According to r2SCAN, O vacancy with 2 added F atoms near the amorphous Al2O3/amorphous InGaZnO4 interface (a-InGaZnO4 side of interface 1, d = 6.4 Å) (remark: one site in one model; shallow levels aren't counted) has an equilibrium charge state over the entire bandgap of amorphous InGaZnO4 of 0.00 e. At the r2SCAN level, interstitial H near the interface in model 2 of a-SiO2 on a-InGaZnO4 (amorphous SiO2 layer, 0.9 Å away from interface 2, bonded to 1 oxygen when the charge is +1 and to 1 zinc when it is -1) (remark: one site in one model; shallow levels aren't counted; its depth differs with its charge) shows an equilibrium charge state over the entire bandgap of amorphous InGaZnO4 of 1 e.